β-gallium oxide (space group C2/m, no. 12), Pt-for-Ga substitution, charge -1, on the Ga site with 6 O at 1.94 to 2.07 Å, atom: Pt with 5 O at 2.02 to 2.61 Å, part of the defect; r²SCAN ΔSCF (remark: such values missed their lab check, which had only other elements); Pt 4f core-level shift with respect to Pt_Ga in the +1 charge state: -4.12 eV; initial-state Pt 4f binding-energy shift with respect to the Pt_Ga defect with charge +1: -4.47 eV; final-state component of the Pt 4f CLS (vs. Pt_Ga with q = +1): 0.35 eV